Calculated properties

| compound | system | method | remark | O 1s BE shift (initial state only) vs. mean O BE of the defect-free film [eV] | initial-state chemical shift of the O 1s XPS binding energy from the same atom's defect-free value [eV] |
|---|---|---|---|---|---|
| InGaZnO$_4$ (amorphous) | O atom (bonded to 1 In and 2 Ga; 2.83 Å from the defect) at an O vacancy holding two H (charge 0; as two H on metals; the missing O was bonded to 2 In and 1 Ga; nearest metals In at 2.0 Å, Ga at 2.0 Å, In at 2.9 Å, Ga at 3.6 Å and Ga at 3.9 Å) | r²SCAN | not checked against measurements; a learned potential made the glass; includes a lasting rearrangement of the glass; with the core hole its sign may differ | 0.14 | 0.13 |